Simulation summary

Compound; System; Functional; Remark; Result
amorphous HfO2 film surface with an areal OH density of 6.7/nm²; "reaction CH3O3S* + H* → MeSO3H at a full inhibitor layer of methanesulfonic acid (bound by MeSO3H + OH* → CH3SO3* + H2O; 4.2 per nm²), cell footprint 1.19 nm²"; rev-vdW-DF2//r2SCAN+rVV10; "r2SCAN+rVV10 missed its lab check on layers' densities and losses; a higher saddle may lie on the way; one patch of a glass that a learned potential made"; reaction barrier 1.15 eV
first transition state in the aqueous cleavage of the Si-O bond of SiF2-O in the ring SiF2O(SiH2O)4 (a cluster model of SiO2) by F⁻; "3 further explicit waters, etchant at 1 mol/L, associative path; at this point: Si-F forms"; ωB97M-V/SMD//B3LYP-D4; -; "Wiberg bond index of the Si–O bond to the leaving group 0.75; IAO partial charge of the central Si 2.03 e; IAO atomic charge on the departing O atom -1.01 e; forming-bond Si–F Wiberg index 0.16"